Simulation summary

Compound & Space group & System & Method & Remark & Result \\
\hline
monoclinic Hf$_2$VTe$_6$ & C2/m & - & r2SCAN+rVV10 & - & exfoliation energy per unit area 18.7 meV/Å²; per-atom exfoliation energy 81 meV atom⁻¹; E$_{exf}$ (lower-energy stacking) 21.0 meV/Å²; single-layer electronic density of states at the Fermi energy 0.31 per eV per atom; work function W of the 2D sheet 5.31 eV \\
Ti$_{0.95}$Hf$_{0.05}$O$_2$ & Pbca & statistically disordered mixed crystal & r²SCAN & - & mean atomic volume 10.8 Å^3/atom \\
tetragonal BeCdGe$_2$P$_4$ & I-4 & Cd vacancy & HSE & further charges may be stable & (2+/+) double donor level above the valence band 0.24 eV; (2+/+) double donor level below the conduction band 1.48 eV; (+/0) donor level above the valence band 0.54 eV; (+/0) donor level below the conduction band 1.18 eV; (0/2−) transition level above the valence band 0.67 eV; (0/2−) transition level below the conduction band 1.05 eV \\
monoclinic LiTiF$_5$ & C2/c & Li-site Pm & r2SCAN with HSE06 band edges & further charges may be stable & zero-phonon energy for hole capture at a centre of charge +1 5.10 eV; Franck–Condon relaxation energy on hole trapping by the +1 charge state 0.78 eV; average vibrational quantum for hole capture by a center of charge +1 71 meV; lower limit on the Huang–Rhys factor for hole capture by a center of charge +1 11.0; ΔE$_b$ (classical, nonradiative hole capture, q = +1) 5.96 eV; peak photon energy emitted if hole capture by the +1 charge state is radiative 4.32 eV \\
BaTm2O4 & Pnma & neutral Ba vacancy, Ba-rich & r²SCAN & - & ΔE$_f$ 7.73 eV \\
(201) monoclinic As$_2$TeSe$_2$ surface & C2/m & terminated by Se over Se and AsTe, from the bulk band edges & HSE & - & VBM depth below vacuum 5.36 eV \\
rhombohedral SrSn$_3$ & R-3m & single cobalt impurity atom & r²SCAN & it replaces Sn & ΔH$_{soln}$ (at solute saturation) 1.34 eV; solute misfit volume -2.9 Å³ per solute atom; magnetic moment of the solute atom 1.9 μB \\
(101) tetragonal BaPtGe$_3$ surface & I4mm & terminated by half a layer of Ba over Ge and Pt and, on the other side, terminated by half a layer of Ba over Ge and Ge & r²SCAN & - & surface energy γ̄ (mean of top and bottom surfaces) 0.86 J/m²; isotropic part of the mean tensile surface stress 1.7 N/m \\
(10-11) rhombohedral BaGdO$_2$ surface & R-3m & terminated by half a layer of Gd over O & r²SCAN & - & work function φ 2.63 eV \\
CrNb4S8 & P63/mmc & dilute Sn solute & r²SCAN & it replaces Cr & ΔH$_{soln}$ (at solute saturation) 0.97 eV; solute misfit volume 13.0 Å³ per solute atom \\
DyPSe₃S & P-1 & dysprosium interstitial & r2SCAN+rVV10 with HSE06 band edges & further charges may be stable; 4f levels left out & (3+/+) transition level above the valence band 0.62 eV; (3+/+) transition level below the conduction band 1.50 eV; (+/0) donor level above the valence band 1.80 eV; (+/0) donor level below the conduction band 0.33 eV \\
(01-15) rhombohedral C$_{18}$H$_6$Ca$_3$O$_{12}$ surface & R-3 & terminated by O (out of CO$_3$) over CO$_2$ (out of CO$_3$), H and HC$_3$O & r2SCAN+rVV10 & - & surface energy γ 0.44 J/m² \\
α-Ca(BH$_4$)$_2$ & Fddd & - & r²SCAN & - & first-neighbor distance r(B–H) 1.21 angstrom; first-neighbor distance r(Ca–H) 2.31 angstrom \\
Ag2FeSnS4 & I-42m & (001) surface, ending in half a plane of Ag over 2 S, pattern: 1 of 2 that end so, from the bulk band edges & r²SCAN & - & conduction band minimum below the vacuum level 4.12 eV \\
(100) monoclinic Y$_2$PdGa surface & P2$_1$/m & terminated by Pd over Y & r²SCAN & - & surface energy γ 1.30 J/m² \\
orthorhombic Y$_2$ZnS$_4$ & Pnma & neutral Y vacancy, Y-rich growth conditions, 4c site at fractional coordinates (0.23, 0.25, 0.49) & r²SCAN & - & E$_f$ (unrelaxed) 10.93 eV; change in net magnetisation 1 μB \\
monoclinic Sr$_2$MgTeO$_6$ & C2/m & - & r²SCAN & - & E$_{form}$ -2.55 eV per atom \\
Ba3CdTa2O9 & P-3m1 & Cd on Ba's site, site 1a at 0 0 0 & HSE & - & (2+/0) transition level above the valence band 0.95 eV; (2+/0) transition level below the conduction band 4.14 eV; (0/−) acceptor level above the valence band 3.96 eV; (0/−) acceptor level below the conduction band 1.14 eV; (−/2−) double acceptor level above the valence band 4.00 eV; (−/2−) double acceptor level below the conduction band 1.09 eV \\
MoTe2 & P-6m2 & Mo vacancy, site 2g at 0 0 0.25, in the growth that favours it most & r2SCAN+rVV10 with HSE06 band edges & further charges may be stable & formation energy E$_f$ of the defect with charge +2 for a Fermi level at the top of the valence band 1.72 eV; formation energy E$_f$ of the defect with charge +1 for a Fermi level at the top of the valence band 2.20 eV; formation energy E$_f$ of the defect with charge 0 for a Fermi level at the top of the valence band 2.62 eV; formation energy E$_f$ of the defect with charge -1 for a Fermi level at the top of the valence band 3.32 eV; formation energy E$_f$ of the defect with charge -2 for a Fermi level at the top of the valence band 4.24 eV \\
orthorhombic Ca$_6$Au$_5$Ge & Cmmm & neutral Ge vacancy, Ge-rich conditions & r²SCAN & - & E$_f$ (unrelaxed) 1.11 eV \\
orthorhombic BaTeS$_3$ & Pnma & - & r2SCAN+rVV10 & - & first-neighbor distance r(Te–S) 2.37 angstrom; first-neighbor distance r(Ba–S) 3.27 angstrom \\
monoclinic Ag$_2$CdSiSe$_2$S$_2$ & C2 & Se vacancy, in the growth environment that most promotes this defect & r2SCAN with HSE06 band edges & - & formation energy E$_f$ of the defect with charge +2 for a Fermi level at the top of the valence band 0.88 eV; formation energy E$_f$ of the defect with charge +1 for a Fermi level at the top of the valence band 1.82 eV; formation energy E$_f$ of the defect with charge 0 for a Fermi level at the top of the valence band 2.08 eV \\
(011) orthorhombic RbBaPS$_4$ surface & Pnma & terminated by Rb over S & r2SCAN+rVV10 & - & surface energy γ 0.34 J/m² \\
SrCaPdO3 & C2/m & neutral Ca vacancy, Ca-rich & r²SCAN & - & ΔE$_f$ 7.24 eV \\
GaN & - & As-C pair ($\mathrm{As_{N}}$–$\mathrm{C_{Ga}}$) & HSE & As_N–C_Ga(+5) may not be converged; As_N–C_Ga can rearrange into a lower defect & metastable (5+/4+) transition level above the valence band 0.64 eV; metastable (5+/4+) transition level below the conduction band 2.56 eV \\
Sr2TaN3 & C2/c & interstitial H & DD-RSH-CAM & - & (+/−) transition level above the valence band 2.74 eV; (+/−) transition level below the conduction band 1.26 eV \\
C5H10N7NaO2 & P-1 & (011) surface, ending in 2 H over HO & r2SCAN+rVV10 & - & offset of occupied surface levels above the VB edge 0.13 eV; empty surface state depth below E$_C$ 0.15 eV; azimuthally averaged tensile surface stress 0.1 N/m \\
AgCdInSe3 & Cm & Mg on In's site, in the growth that favours it most & r2SCAN+rVV10 with HSE06 band edges & further charges may be stable & formation energy E$_f$ of the defect with charge -1 for a Fermi level at the top of the valence band 0.82 eV \\
(10-14) rhombohedral CsTbS$_2$ surface & R-3m & terminated by S over CsTb, from the bulk band edges & HSE & 4f levels left out & conduction band minimum below the vacuum level 2.00 eV \\
tetragonal Ag$_6$GeO$_4$(SO$_4$) & I4$_1$/amd & (101) surface, terminated by half a layer of Ag$_2$O$_2$ over 2 O & r²SCAN & - & azimuthally averaged tensile surface stress 0.5 N/m \\
triclinic Ba(AsF$_6$)F & P-1 & F-site O, Wyckoff position 2i (0.13, 0.18, 0.58) & r2SCAN with HSE06 band edges & - & number of unpaired electrons in the +1 charge state 0.00; number of unpaired electrons in the 0 charge state 1; number of unpaired electrons in the -1 charge state 0.00 \\
Aurivillius-phase BaBi$_2$Nb$_2$O$_9$ & - & - & r²SCAN & - & first-neighbor distance r(Nb–O) 1.86 angstrom; first-neighbor distance r(Bi–O) 2.31 angstrom; first-neighbor distance r(Ba–O) 2.79 angstrom \\